LAK on r2SCAN geometries predicts that an O atom (neighbours Ga at 1.93 Å (which has 5 O), In at 2.22 Å (5 O), In at 2.27 Å (4 O), In at 2.34 Å (6 O); 2.65 Å from the defect) at an O vacancy (charge +1; the missing O was bonded to 1 In and 3 Zn; nearest metals Zn at 2.0 Å, In at 2.1 Å, Zn at 2.2 Å, Zn at 2.5 Å and Zn at 3.4 Å) in a-InGaZnO$_4$ (remark: a learned potential made the glass; it may ionize in a larger cell; this form is never the stable one in HSE06) has a net s spin on the atom (in its PAW sphere) of 0.010 electrons and a net p spin on the atom (in its PAW sphere) of 0.053 electrons.